Calculated properties

Formula & Symmetry & System & Functional & Remark & Surface energy [J/m²] \\
\hline
ErPt2 & Fd-3m & (210) surface & DFT-r2SCAN & - & 1.65 \\
AcMg$_2$In intermetallic & Fm$\bar{3}$m & (311)-oriented surface & DFT-PBEsol & - & 0.67 \\
CeOBr$_2$ & P6$_3$/mmc & (0001)-oriented surface & r²SCAN+rVV10 & - & 0.13 \\
Re2BeB2 & P4/mbm & (301) surface & DFT-r2SCAN & - & 2.91 \\
Sm$_4$MgRh intermetallic & F$\bar{4}$3m & (311)-oriented surface & DFT-r2SCAN & - & 1.09 \\
ordered Hf$_{0.5}$Ti$_{0.5}$O$_2$ & Pca2$_1$ & (010)-oriented surface & DFT-r2SCAN & - & 1.39 \\
BeAl$_2$SiAs$_4$ & I$\bar{4}$2m & (103)-oriented surface & DFT-r2SCAN & - & 1.09 \\
vanadium iron antimonide V$_7$Fe$_9$Sb$_8$ & F$\bar{4}$3m & (111)-oriented surface & DFT-r2SCAN & - & 1.42 \\
thallium scandium sulfide TlScS$_2$ & R$\bar{3}$m & (0001)-oriented surface & r²SCAN+rVV10 & may be polar & 0.93 \\
gallium hafnium niobium oxide GaHf$_2$NbO$_8$ & I$\bar{4}$2m & (112)-oriented surface & DFT-PBEsol & - & 1.12 \\
BaW$_6$Br$_{11}$Cl$_3$ & R3 & (01$\bar{1}$2)-oriented surface & DFT-r2SCAN & - & 0.12 \\
K2HgZn2GeTe6 & C2/c & (001) surface & r²SCAN+rVV10 & - & 0.25 \\